formula  case  functional  remark  result
Mn solute atom at the [11̄0]-axis Σ11 symmetric tilt CSL boundary on the (113) plane of fcc Ir  A = 0.86 nm² per solute  DFT-r2SCAN  this method missed its lab check  lowest segregation energy, referenced to a substitutional site in bulk Ir (negative values favour segregation) -0.11 eV
Th at the coincidence interface of Ir(111) with N-terminated TiN(111)  substituting on the most open Ir site, one solute atom per 1.02 nm², matched at 16:13 surface cells, rotated by 13.9°, TiN strained by 0.8% and 0.8%  DFT-r2SCAN  not checked against measurements; an idealized interface, with no sites tried inside the TiN; the solute relaxes over 1 Å off that site  E_seg relative to a substitutional site in bulk Ir (negative if bound) -3.53 eV